formula, space group, system, method, remark, result, experiment
intermetallic MgCu2, "Fd-3m, No. 227", -, r²SCAN, -, net moment 0.00 μB/atom, -
calcium metatantalate, "Pbcn, No. 60", -, HSE, -, calculated band gap 6.03 eV, CaTa2O6 (phase not stated): band gap 4.0 eV
BaHgGeSe4, "Ama2, No. 40", -, r2SCAN+rVV10, -, net moment 0.00 μB/atom, -
Mg2SnS2Cl4, P-3m1, -, "r2SCAN+rVV10 with independent particles and HSE06's gap, where absorption reaches 1 per μm", "by direct transitions alone, 0.63 eV above the indirect gap", photon energy at which absorption reaches 1 per μm 3.12 eV, -
thionyl difluoride (021) surface, "Cm, No. 8", -, r2SCAN+rVV10, perhaps lowered by a distortion, surface energy 0.21 J/m2, -
sodium indate (10-14) surface, "R-3m, No. 166", -, r²SCAN, -, surface energy 0.79 J/m2, -
cobalt aluminum rhodium sulfide (Co2AlRh3S8), "R-3m, No. 166", transition: Néel, HSE06 fit to orders, -, mean-field Néel temperature by the fit to orders in HSE06 92 K; Curie-Weiss temperature by the fit to orders in HSE06 -135 K; magnon bandwidth by the fit to orders in HSE06 19 meV; magnon speed by the fit to orders in HSE06 10.8 km/s, -
tungsten oxide (W5O14), "Cmmm, No. 65", -, "r2SCAN, from the optical spectrum", -, plasma energy of the free electrons 3.39 eV, -
intermetallic MgRhBi, "F-43m, No. 216", -, r2SCAN+rVV10, -, bulk modulus 95 GPa, -
calcium zirconium trioxide (0001) surface, "R-3, No. 148", -, r²SCAN, -, surface energy 0.99 J/m2, -
Zn2InPSe2, "R3m, No. 160", -, r2SCAN+rVV10, -, shear modulus 30 GPa; Young's modulus 78 GPa, -
Ag2GeTe2Se, Cmc21, -, r2SCAN+rVV10, -, energy of formation -0.08 eV/atom, -
LaTh3C2N2, R-3m, spin-orbit: if heavy, "the bands' velocities (r2SCAN, with PBEsol's spin-orbit correction)", -, "plasma energy in r2SCAN, with any correction for spin-orbit coupling 3.64 eV", -
thallium bismuth oxide (Tl3BiO3), "R3m, No. 160", -, rev-vdW-DF2, -, energy of formation -0.81 eV/atom, -
Cu4Ge11Te13, "Cm, No. 8", -, r²SCAN, -, energy of formation -0.01 eV/atom, -
cesium tin antimonide (CsSnSb), "P3m1, No. 156", "temperature: 600, bands: hse06, carriers: holes, doping: 19", strained cells' stresses (r2SCAN), -, "longitudinal modulus, as AMSET was given it 39 GPa", -
W2MoB6, Cmcm, (310) surface, r²SCAN, -, surface energy 3.16 J/m2, -
intermetallic Co7Pt6 (11-20) surface, "R-3m, No. 166", -, r²SCAN, -, surface energy 2.02 J/m2, -
BaAg2GeS4 (001) surface, "I-42m, No. 121", -, r²SCAN, -, surface energy 0.35 J/m2, -
lead metatantalate, "C2/c, No. 15", -, Boltzmann equation in r2SCAN, -, "share of the lattice thermal conductivity that is tunnelling between modes at 300 K by the Boltzmann equation in r2SCAN 9.33 %; ratio of the best direction's lattice thermal conductivity to the worst's at 300 K by the Boltzmann equation in r2SCAN 1.74; lattice thermal conductivity in its worst direction at 300 K by the Boltzmann equation in r2SCAN 2.93 W/(m K); mean width of the phonons, as a share of their frequency, in r2SCAN at 300 K 2.1 %; mean lattice thermal conductivity in r2SCAN at 300 K 3.97 W/(m K)", -
hafnium oxysulfide, "Pnma, No. 62", -, r2SCAN+rVV10, -, net moment 0.00 μB/atom, -
lithium titanium sulfide (Li2TiS3), "R-3, No. 148", -, "r2SCAN, of the electrons alone, at long wavelengths", -, birefringence 0.584; refractive index 3.096, -
Sc5Zr2AlC6O2, "I4/mmm, No. 139", -, r²SCAN, -, shear modulus 128 GPa; Young's modulus 314 GPa, -
Li2GaGeO3N, "Ama2, No. 40", -, HSE, -, calculated least direct gap 4.59 eV; density 4.05 g/cm³; energy above competing phases 18 meV/atom, -